Zn2Cd2S2SeTe [P-4], 2 + 2 superlattice by HSE06 → D_calc 5.090 g/cm^3, mean NN distance 2.486 Å, lattice parameter a 5.872 Å, c 11.85 Å, average distance between Zn and its 4 nearest neighbours 2.480 Å, average distance between Cd and its 4 nearest neighbours 2.633 Å
MgCdY6Al4 [P4/mmm], 1 + 1 superlattice by GGA-PBEsol → electronic DOS in a window of about ±0.4 eV centered on the Fermi energy 0.585 states/eV per atom, Hill shear modulus 33.09 GPa, Hill Young's modulus E_H 84.29 GPa, elastic modulus C11 81.24 GPa, elastic modulus C12 49.85 GPa, elastic modulus C13 55.19 GPa